Simulation summary

When BaRhSbF (P4/nmm) is calculated with PBEsol+DMFT, the max. long-lived d moment (PM state) is 0.093 μ_B, the maximum short-time (τ = 0) d-shell moment is 1.105 μ_B and the m*/m_band is 1.096.

We ran MS0 on a neutral gallium-on-indium antisite defect (Ga_In) in InGa2Te4 (I-4) (35 atoms per supercell) and found that its electronic DOS in a window of about ±0.4 eV centered on the Fermi energy is 0.478 states/eV per atom.

We ran HSE on a germanium atom occupying a gallium lattice site (Ge_Ga) in Ga2Al4AsSb5 (Pmm2) (1 of 8 replaced) (remark: doubtful: it includes the strain energy of another functional's geometry) and found that its substitution energy E_sub is 1.5 eV.

We ran GGA-PBEsol on Ti4FeNi (P4/mmm) and found that its cell volume per atom is 14 Å3/atom.

When GdFe2B2 (1 0 1) (I4/mmm) (film 13.4 angstroms in thickness) is calculated with r²SCAN, the E_vac − EF is 4.6 eV.

We ran MS2 on Cs4H3Br (Pmmm) (remark: doubtful: it includes the strain energy of another functional's geometry) and found that its heat of formation is -0.7 eV per atom.

We ran DFT-LDA on In substituting for Mg in antiperovskite MgCo3C (Pm-3m) (25% In) and found that its electronic DOS in a window of about ±0.4 eV centered on the Fermi energy is 0.921 states/eV per atom, its spin polarization near the Fermi level is -14.95 %, its total magnetic moment per cell is 2.181 μ_B and its maximum atom-resolved spin moment is 0.197 μ_B.

We ran r²SCAN on Sr2InGa3O8 (R-3m) and found that its calculated bandgap is 2.5 eV.

We ran PBEsol+DMFT on YCo2Zn (11-20) (R3m) (film 4.0 angstroms in thickness) and found that its max. long-lived d moment (PM state) is 0.672 μ_B, its maximum short-time (τ = 0) d-shell moment is 1.541 μ_B and its m*/m_band is 1.940.

We ran PBEsol+DMFT on LaCrF6 (Fm-3m) and found that its max. long-lived d moment (PM state) is 2.931 μ_B and its maximum short-time (τ = 0) d-shell moment is 3.015 μ_B.

We ran r²SCAN on In2GaTe2Se (I4mm) and found that its electronic DOS in a window of about ±0.4 eV centered on the Fermi energy is 0.413 states/eV per atom.

We ran GGA-PBEsol on a rhenium atom occupying a manganese lattice site (Re_Mn) in MnGaGe (P4/nmm) (1 of 8 replaced) and found that its electronic DOS in a window of about ±0.4 eV centered on the Fermi energy is 0.548 states/eV per atom, its spin polarization near the Fermi level is -38.04 %, its total magnetic moment per cell is 12.85 μ_B and its maximum atom-resolved spin moment is 2.100 μ_B.